[RPBE on r2SCAN geometries] zirconium silicide (ZrSi2) in Cmcm, solute Cu atoms, chemical-potential range limited by precipitation of the pure elements or by vacancies forming spontaneously, without other compounds as competing phases (remark: the same calculation in r2SCAN missed its lab check): Zr-rich equilibrium activation enthalpy of diffusion via V_Zr, with its most stable site as the zero of energy = 10.12 eV, equilibrium activation energy Q for diffusion via Si vacancies in the Zr-rich limit, measured from its lowest-energy site = 1.30 eV, equilibrium activation energy Q for diffusion via Zr vacancies in the Si-rich limit, measured from its lowest-energy site = 5.97 eV, Si-rich equilibrium activation enthalpy of diffusion via V_Si, with its most stable site as the zero of energy = 2.13 eV